First-principles data

HSE06 on r2SCAN geometries predicts that an O atom (bonded to 1 In, 1 Ga and 2 Zn; 2.87 Å from the defect) at interstitial H (charge -1; as H on metal; nearest metals In at 1.8 Å, In at 2.0 Å, Ga at 2.7 Å, Zn at 2.7 Å and Zn at 3.0 Å) in amorphous InGaZnO4 (remark: such values missed their lab check; a learned potential made the glass; usually not the lowest form at this charge; includes a lasting rearrangement of the glass) has a ¹⁷O quadrupolar coupling constant C_Q of 3.05 MHz.
HSE06 on r2SCAN geometries gives an O atom (bonded to 2 In, 1 Ga and 1 Zn; 3.82 Å from the defect) at an O vacancy holding two H (charge 0; as two H on metals; the missing O was bonded to 4 In; nearest metals In at 1.9 Å, In at 2.4 Å, In at 2.6 Å, In at 3.5 Å and In at 3.6 Å) in a-In–Ga–Zn–O with cation ratio In:Ga:Zn = 2:1:1 (remark: such values missed their lab check; a learned potential made the glass; includes a lasting rearrangement of the glass) a ¹⁷O quadrupolar coupling constant C_Q of 3.10 MHz.